Simulation summary

Mg3SeS2 (Cc) by DFT-HSE06 -> lattice thermal conductivity along a at 300 K by the Boltzmann equation in HSE06 13.79 W/(m K), lattice thermal conductivity along b at 300 K by the Boltzmann equation in HSE06 11.67 W/(m K), lattice thermal conductivity along c at 300 K by the Boltzmann equation in HSE06 13.85 W/(m K), free path beyond which half of the heat is carried at 300 K by the Boltzmann equation in HSE06 101.0 nm, mean lattice thermal conductivity with one isotope of each element at 300 K by the Boltzmann equation in HSE06 13.58 W/(m K), share of the heat-carrying phonons' scattering that is by four-phonon collisions at 300 K by the Boltzmann equation in HSE06 8.5 %
rock-salt strontium oxide by DFT-HSE06 -> lattice thermal conductivity along a at 300 K by the Boltzmann equation in HSE06 11.68 W/(m K), lattice thermal conductivity along b at 300 K by the Boltzmann equation in HSE06 11.68 W/(m K), lattice thermal conductivity along c at 300 K by the Boltzmann equation in HSE06 11.68 W/(m K), free path beyond which half of the heat is carried at 300 K by the Boltzmann equation in HSE06 70.4 nm, mean lattice thermal conductivity with one isotope of each element at 300 K by the Boltzmann equation in HSE06 11.72 W/(m K), share of the heat-carrying phonons' scattering that is by four-phonon collisions at 300 K by the Boltzmann equation in HSE06 12.2 %; vs lab value: thermal conductivity = 11 W/(m K) (rocksalt, 270 K), thermal conductivity = 0.12 W/(cm K) (rocksalt, 298 K)
Ca2ScTaO6 (P21/c) by DFT-HSE06 -> lattice thermal conductivity along a at 300 K by the Boltzmann equation in HSE06 5.01 W/(m K), lattice thermal conductivity along b at 300 K by the Boltzmann equation in HSE06 4.54 W/(m K), lattice thermal conductivity along c at 300 K by the Boltzmann equation in HSE06 5.08 W/(m K), free path beyond which half of the heat is carried at 300 K by the Boltzmann equation in HSE06 34.9 nm, mean lattice thermal conductivity with one isotope of each element at 300 K by the Boltzmann equation in HSE06 4.90 W/(m K), share of the heat-carrying phonons' scattering that is by four-phonon collisions at 300 K by the Boltzmann equation in HSE06 8.5 %
LiCaCrF6 (P-31c) by DFT-HSE06 (remark: without scattering by spins) -> lattice thermal conductivity along a at 300 K by the Boltzmann equation in HSE06 3.78 W/(m K), lattice thermal conductivity along b at 300 K by the Boltzmann equation in HSE06 3.78 W/(m K), lattice thermal conductivity along c at 300 K by the Boltzmann equation in HSE06 3.74 W/(m K), mean lattice thermal conductivity with one isotope of each element at 300 K by the Boltzmann equation in HSE06 3.78 W/(m K), lattice thermal conductivity in its best direction at 300 K by the Boltzmann equation in HSE06 3.78 W/(m K)
rhombohedral PbHfB$_2$O$_6$ (R-3) by DFT-HSE06 -> lattice thermal conductivity along a at 300 K by the Boltzmann equation in HSE06 2.48 W/(m K), lattice thermal conductivity along b at 300 K by the Boltzmann equation in HSE06 2.48 W/(m K), lattice thermal conductivity along c at 300 K by the Boltzmann equation in HSE06 1.53 W/(m K), free path beyond which half of the heat is carried at 300 K by the Boltzmann equation in HSE06 4.2 nm, mean lattice thermal conductivity with one isotope of each element at 300 K by the Boltzmann equation in HSE06 2.23 W/(m K), share of the heat-carrying phonons' scattering that is by four-phonon collisions at 300 K by the Boltzmann equation in HSE06 18.9 %
orthorhombic SrO$_2$ (strontium peroxide) (Immm) by DFT-HSE06 -> lattice thermal conductivity along a at 300 K by the Boltzmann equation in HSE06 4.96 W/(m K), lattice thermal conductivity along b at 300 K by the Boltzmann equation in HSE06 4.17 W/(m K), lattice thermal conductivity along c at 300 K by the Boltzmann equation in HSE06 6.66 W/(m K), free path beyond which half of the heat is carried at 300 K by the Boltzmann equation in HSE06 25.2 nm, mean lattice thermal conductivity with one isotope of each element at 300 K by the Boltzmann equation in HSE06 5.27 W/(m K), share of the heat-carrying phonons' scattering that is by four-phonon collisions at 300 K by the Boltzmann equation in HSE06 31.9 %
tetragonal SnMgNa$_2$S$_4$ (I-4) by DFT-HSE06 -> lattice thermal conductivity along a at 300 K by the Boltzmann equation in HSE06 2.56 W/(m K), lattice thermal conductivity along b at 300 K by the Boltzmann equation in HSE06 2.56 W/(m K), lattice thermal conductivity along c at 300 K by the Boltzmann equation in HSE06 2.23 W/(m K), free path beyond which half of the heat is carried at 300 K by the Boltzmann equation in HSE06 25.6 nm, mean lattice thermal conductivity with one isotope of each element at 300 K by the Boltzmann equation in HSE06 2.46 W/(m K), share of the heat-carrying phonons' scattering that is by four-phonon collisions at 300 K by the Boltzmann equation in HSE06 14.1 %
tetragonal GaInAg$_2$S$_4$ (I-4) by DFT-HSE06 -> lattice thermal conductivity along a at 300 K by the Boltzmann equation in HSE06 1.42 W/(m K), lattice thermal conductivity along b at 300 K by the Boltzmann equation in HSE06 1.42 W/(m K), lattice thermal conductivity along c at 300 K by the Boltzmann equation in HSE06 1.31 W/(m K), free path beyond which half of the heat is carried at 300 K by the Boltzmann equation in HSE06 53.9 nm, mean lattice thermal conductivity with one isotope of each element at 300 K by the Boltzmann equation in HSE06 1.39 W/(m K), share of the heat-carrying phonons' scattering that is by four-phonon collisions at 300 K by the Boltzmann equation in HSE06 29.0 %
orthorhombic InY$_3$Te$_2$ (Immm) by DFT-HSE06 (remark: without scattering by electrons; metallic, and in good metals electrons carry most of the heat; the lattice part leaves out scattering by electrons, so may be too high) -> lattice thermal conductivity along a at 300 K by the Boltzmann equation in HSE06 10.61 W/(m K), lattice thermal conductivity along b at 300 K by the Boltzmann equation in HSE06 19.36 W/(m K), lattice thermal conductivity along c at 300 K by the Boltzmann equation in HSE06 10.90 W/(m K), mean lattice thermal conductivity with one isotope of each element at 300 K by the Boltzmann equation in HSE06 13.83 W/(m K), lattice thermal conductivity in its best direction at 300 K by the Boltzmann equation in HSE06 19.36 W/(m K)
beta-strontium orthosilicate (P2$_1$/c) by DFT-HSE06 -> lattice thermal conductivity along a at 300 K by the Boltzmann equation in HSE06 1.52 W/(m K), lattice thermal conductivity along b at 300 K by the Boltzmann equation in HSE06 2.06 W/(m K), lattice thermal conductivity along c at 300 K by the Boltzmann equation in HSE06 1.48 W/(m K), free path beyond which half of the heat is carried at 300 K by the Boltzmann equation in HSE06 12.9 nm, mean lattice thermal conductivity with one isotope of each element at 300 K by the Boltzmann equation in HSE06 1.68 W/(m K), share of the heat-carrying phonons' scattering that is by four-phonon collisions at 300 K by the Boltzmann equation in HSE06 12.1 %
rhombohedral Mg$_4$GeSi (R-3m) by DFT-HSE06 -> lattice thermal conductivity along a at 300 K by the Boltzmann equation in HSE06 6.80 W/(m K), lattice thermal conductivity along b at 300 K by the Boltzmann equation in HSE06 6.80 W/(m K), lattice thermal conductivity along c at 300 K by the Boltzmann equation in HSE06 6.08 W/(m K), free path beyond which half of the heat is carried at 300 K by the Boltzmann equation in HSE06 24.3 nm, mean lattice thermal conductivity with one isotope of each element at 300 K by the Boltzmann equation in HSE06 6.85 W/(m K), share of the heat-carrying phonons' scattering that is by four-phonon collisions at 300 K by the Boltzmann equation in HSE06 5.5 %
monoclinic Te$_2$O$_5$ (ditellurium pentoxide) (P2$_1$) by DFT-HSE06 -> lattice thermal conductivity along a at 300 K by the Boltzmann equation in HSE06 6.85 W/(m K), lattice thermal conductivity along b at 300 K by the Boltzmann equation in HSE06 8.66 W/(m K), lattice thermal conductivity along c at 300 K by the Boltzmann equation in HSE06 3.11 W/(m K), free path beyond which half of the heat is carried at 300 K by the Boltzmann equation in HSE06 38.2 nm, mean lattice thermal conductivity with one isotope of each element at 300 K by the Boltzmann equation in HSE06 6.15 W/(m K), share of the heat-carrying phonons' scattering that is by four-phonon collisions at 300 K by the Boltzmann equation in HSE06 10.6 %
CsTbTe4 (P4/nbm) by DFT-HSE06 -> lattice thermal conductivity along a at 300 K by the Boltzmann equation in HSE06 1.22 W/(m K), lattice thermal conductivity along b at 300 K by the Boltzmann equation in HSE06 1.22 W/(m K), lattice thermal conductivity along c at 300 K by the Boltzmann equation in HSE06 0.42 W/(m K), free path beyond which half of the heat is carried at 300 K by the Boltzmann equation in HSE06 17.8 nm, mean lattice thermal conductivity with one isotope of each element at 300 K by the Boltzmann equation in HSE06 0.96 W/(m K), share of the heat-carrying phonons' scattering that is by four-phonon collisions at 300 K by the Boltzmann equation in HSE06 7.6 %
orthorhombic ScAsTe (Pnma) by DFT-HSE06 -> lattice thermal conductivity along a at 300 K by the Boltzmann equation in HSE06 4.84 W/(m K), lattice thermal conductivity along b at 300 K by the Boltzmann equation in HSE06 6.47 W/(m K), lattice thermal conductivity along c at 300 K by the Boltzmann equation in HSE06 4.07 W/(m K), free path beyond which half of the heat is carried at 300 K by the Boltzmann equation in HSE06 30.0 nm, mean lattice thermal conductivity with one isotope of each element at 300 K by the Boltzmann equation in HSE06 5.19 W/(m K), share of the heat-carrying phonons' scattering that is by four-phonon collisions at 300 K by the Boltzmann equation in HSE06 3.7 %
wurtzite-stannite Cu2CdGeS4 (Pmn21) by DFT-HSE06 -> lattice thermal conductivity along a at 300 K by the Boltzmann equation in HSE06 5.07 W/(m K), lattice thermal conductivity along b at 300 K by the Boltzmann equation in HSE06 3.70 W/(m K), lattice thermal conductivity along c at 300 K by the Boltzmann equation in HSE06 4.82 W/(m K), free path beyond which half of the heat is carried at 300 K by the Boltzmann equation in HSE06 139.3 nm, mean lattice thermal conductivity with one isotope of each element at 300 K by the Boltzmann equation in HSE06 4.58 W/(m K), share of the heat-carrying phonons' scattering that is by four-phonon collisions at 300 K by the Boltzmann equation in HSE06 15.6 %
Sr2GeO4 (P-3m1) by DFT-HSE06 -> lattice thermal conductivity along a at 300 K by the Boltzmann equation in HSE06 1.39 W/(m K), lattice thermal conductivity along b at 300 K by the Boltzmann equation in HSE06 1.39 W/(m K), lattice thermal conductivity along c at 300 K by the Boltzmann equation in HSE06 3.02 W/(m K), free path beyond which half of the heat is carried at 300 K by the Boltzmann equation in HSE06 4.5 nm, mean lattice thermal conductivity with one isotope of each element at 300 K by the Boltzmann equation in HSE06 1.95 W/(m K), share of the heat-carrying phonons' scattering that is by four-phonon collisions at 300 K by the Boltzmann equation in HSE06 14.5 %